Simulation summary

Task: estimate the r2SCAN+rVV10 result for the reaction HBr(g) → Br(surface) + 1/2 H2(g) on initially bare Pd(111), after adsorbing 15.3 Br per nm² (0.79 nm² cell) (remark: this method missed its lab check; a rebuilt layer, which a real surface needn't reach; its electronic state is in doubt; r2SCAN+rVV10's magnetism here may be an artefact).
Answer: mean energy of reaction for building up this coverage from zero -0.62 eV

Task: estimate the rev-vdW-DF2//r2SCAN+rVV10 result for the reaction O(surface) + 1/2 S2(g) → S(surface) + 1/2 O2(g) on initially bare tetragonal SrTiO3(001), SrO-ended, after replacing 14.9 O per nm² by S (1.21 nm² cell) (remark: not checked against measurements; a rebuilt layer, which a real surface needn't reach; the slab may be too thin).
Answer: mean energy of reaction for building up this coverage from zero 2.00 eV